Computed values

According to harmonic transition-state theory on RPBE//rev-vdW-DF2, the reaction SiN(CH3)2* → N(CH3)2* + Si* on Sc/Si-terminated ScSi(010) (axes c < a < b) has a log10 kf(200 °C) in s⁻¹ of 11.0, a log10 kf(300 °C) in s⁻¹ of 11.4, a log10 kf(400 °C) in s⁻¹ of 11.7 and a 300 °C reverse rate constant per site at unit coverages, log10(k/s⁻¹) of 5.3.
According to LDA, B3-type ZnS with Mg at 41.7% cation-site occupancy (0 GPa, Zn28Mg20S48 quasirandom supercell, single configuration) (remark: not checked against measurements) has an energy referenced to the wurtzite polymorph of 0.8 meV per formula unit.
According to LAK on r²SCAN geometries, an O atom (neighbours Ga at 1.89 Å (which has 5 O), In at 2.12 Å (5 O), In at 2.34 Å (6 O), In at 2.42 Å (4 O); 2.52 Å from the defect) at an O vacancy (charge 0; the missing O was bonded to 2 In, 1 Ga and 1 Zn; nearest metals In at 1.9 Å, Ga at 2.2 Å, Zn at 2.4 Å, In at 2.8 Å and Ga at 3.5 Å) in amorphous InGaZnO_x (In/Ga/Zn molar ratio 2/3/1) (remark: such values missed their lab check; a learned potential made the glass; the sign means little, as η is near 1) has a C_Q (e²qQ/h) of ¹⁷O of -2.57 MHz and a η (EFG) of 1.
At the PBEsol on HSE06 geometries level, an O vacancy (charge -2; 1.8 Å into the amorphous Al2O3 from the interface at the C face (000-1) of 4H-SiC; nearest its centre are Al at 1.2 Å, Al at 1.8 Å and Al at 2.0 Å) in a stack of Al2O3 on a 4H-SiC(0001) substrate (remark: atoms' shifts narrowly missed their lab check; one small model of the interface) shows a defect-induced initial-state Al 2p CLS of a single atom at 1.2 Å from the centre of the defect of -2.26 eV, a defect-induced initial-state Al 2p CLS of a single atom at 1.8 Å from the centre of the defect of -1.72 eV, a defect-induced initial-state Al 2p CLS of a single atom at 2.0 Å from the centre of the defect of -1.74 eV, a defect-induced initial-state O 1s binding-energy shift for one atom 2.5 Å from the defect center (3rd highest value among 3 site types at that distance) of -1.17 eV, a change in O 1s binding energy on introducing the defect (initial-state model, single-atom value, 2nd highest among 3 kinds of site 2.5 Å from the defect centre) of -0.71 eV and a defect-induced O 1s BE shift without final-state effects (one atom 2.5 Å from the defect center, maximum signed value of the 3 site types there) of -0.61 eV.